{"formula": "orthorhombic SrAuGa2Al intermetallic", "sg": "Imm2", "xc": "r2SCAN meta-GGA", "magnitude of e²qQ/h at the Au site [MHz]": 126, "highest Au NQR frequency [MHz]": 62.9}
{"formula": "hexagonal Sc6FeAs2 (scandium iron arsenide)", "sg": "P-62m", "xc": "r2SCAN with spin–orbit coupling", "anisotropy constant K [MJ/m³]": -0.19, "magnetic anisotropy energy (MAE) [meV per magnetic atom]": -0.21}
{"formula": "tetragonal Al2MgN4Si", "sg": "I-42m", "xc": "r2SCAN meta-GGA", "remark": "signs depend on the cell's orientation", "electro-optical coefficient r63 [pm/V]": -0.80, "electro-optical coefficient r41 [pm/V]": -0.58}
{"formula": "MnP2O8", "sg": "C2/c", "xc": "r2SCAN+U", "square root of the per-axis mean-square displacement (MSD) of Mn at 298 K [Å]": 0.067, "square root of the per-axis mean-square displacement (MSD) of P at 298 K [Å]": 0.067, "square root of the per-axis mean-square displacement (MSD) of O at 298 K [Å]": 0.093}
{"formula": "orthorhombic BO2SeY", "sg": "Cmc21", "case": "T/K = 300", "xc": "r2SCAN meta-GGA", "phonon frequency below which 50% of the heat is carried [1/cm]": 82}
{"formula": "2H β-GaSe", "case": "holes", "xc": "HSE06 with spin–orbit coupling", "thermoelectric power (TEP) at 600 K with doping of 1e+21 per cubic centimetre [μV/K]": 42}
{"formula": "Na3Ca2ZrO6", "sg": "C2/m", "xc": "HSE06 hybrid DFT", "largest absolute integrated magnetization in any O atomic sphere [μ_B]": 0.41}
{"formula": "Mn2ZnGa", "sg": "Pmmn", "xc": "r2SCAN meta-GGA", "magnetization M [Bohr magnetons per atom]": 0.0}
{"formula": "triclinic TlFe2AuCl8 (thallium iron gold chloride)", "sg": "P-1", "xc": "r2SCAN+U+rVV10", "magnetization M [Bohr magnetons per atom]": 0.0}
{"formula": "orthorhombic F3NbO", "sg": "Cmcm", "case": "W replacing Nb, growth conditions giving the lowest defect formation energy", "xc": "r2SCAN+rVV10 with HSE06 band edges", "remark": "further charges may be stable", "defect formation energy of the +1 charge state for E_F at the valence band edge [eV]": -3.98}
{"formula": "cubic BaFeO3", "xc": "r2SCAN meta-GGA", "Curie temperature T_C [K]": 378, "T_MF [K]": 697, "Curie–Weiss temperature [K]": 697, "spin wave (SW) bandwidth W_SW [meV]": 211, "observed": "Curie temperature = 111 K (cubic perovskite, field-induced ferromagnet, helical spin arrangement)"}
{"formula": "C14H28MnN6O4S2", "sg": "P-1", "xc": "r2SCAN with spin–orbit coupling", "anisotropy constant K [MJ/m³]": 0.0013, "magnetic anisotropy energy (MAE) [meV per magnetic atom]": 0.0042}
{"formula": "hexagonal NbIr3 intermetallic", "sg": "P63/mmc", "case": "Ir-193 Moessbauer spectrometry", "xc": "r2SCAN meta-GGA", "iridium quadrupole splitting Δ [mm/s]": -1.68, "V_zz(Ir) [×10²¹ V/m²]": -10.4, "electric field gradient asymmetry η at the iridium nucleus": 0.55}
{"formula": "rhombohedral Cu2Mn3TiS8 (copper manganese titanium sulfide)", "sg": "R-3m", "xc": "r2SCAN with spin–orbit coupling", "anisotropy constant K [MJ/m³]": -0.032, "magnetic anisotropy energy (MAE) [meV per magnetic atom]": -0.016}
{"formula": "tetragonal Mn2IrPt9 intermetallic", "sg": "P4/mmm", "xc": "r2SCAN meta-GGA", "magnitude of e²qQ/h at the Ir site [MHz]": 25.1, "highest Ir NQR frequency [MHz]": 12.6}
{"formula": "monoclinic LuNbO4 (lutetium niobium oxide)", "sg": "C2/m", "case": "T/K = 300", "xc": "r2SCAN meta-GGA", "100 × τ_4ph⁻¹/τ_total⁻¹ for heat-carrying modes": 14, "percent of lattice heat conduction due to interband phonon tunneling": 8}
{"formula": "zinc-blende BP", "sg": "F-43m", "case": "P interstitial", "xc": "HSE06 hybrid DFT", "charge-state transition level (0/+1) referenced to the VBM [eV]": 0.57, "charge-state transition level (0/+1) under the CBM [eV]": 1.39, "charge-state transition level (−1/0) referenced to the VBM [eV]": 1.15, "charge-state transition level (−1/0) under the CBM [eV]": 0.81}
{"formula": "SrMg2CoH8", "sg": "P-3m1", "xc": "r2SCAN meta-GGA", "DOS at E_F [per eV per atom]": 0.12, "bare Sommerfeld coefficient [mJ/(mol K²)]": 3.4}
{"formula": "monoclinic Sr2Pt2Ge (strontium platinum germanide)", "sg": "C2/c", "xc": "r2SCAN meta-GGA", "electric field gradient asymmetry η at the germanium nucleus": 0.43}
{"formula": "cubic La12Co6Ag intermetallic", "sg": "Im-3", "xc": "r2SCAN meta-GGA", "mean spins by Hirshfeld partitioning (Co) [μB]": 0.80}
{"formula": "monoclinic F2LiO2Os", "sg": "P21/c", "xc": "r2SCAN meta-GGA", "magnitude of e²qQ/h at the Os site [MHz]": 448, "highest Os NQR frequency [MHz]": 225}
{"formula": "cubic C(110)/cubic BP(110) junction", "xc": "r2SCAN+rVV10", "ideal work of separation (W_sep) [J m⁻²]": 3.14, "interface dipole [eV]": 0.00}
{"formula": "monoclinic Sr5Au2N2 (strontium gold nitride)", "sg": "C2/m", "xc": "r2SCAN+rVV10", "V_zz(Au) [×10²¹ V/m²]": -11.0, "electric field gradient asymmetry η at the gold nucleus": 0.05, "magnitude of e²qQ/h at the Au site [MHz]": 145, "highest Au NQR frequency [MHz]": 72.7}
{"formula": "rhombohedral MnAlCr2Se6 (manganese aluminum chromium selenide)", "sg": "R3", "xc": "r2SCAN meta-GGA", "square root of the per-axis mean-square displacement (MSD) of Mn at 298 K [Å]": 0.091, "square root of the per-axis mean-square displacement (MSD) of Al at 298 K [Å]": 0.099, "square root of the per-axis mean-square displacement (MSD) of Cr at 298 K [Å]": 0.083, "square root of the per-axis mean-square displacement (MSD) of Se at 298 K [Å]": 0.088}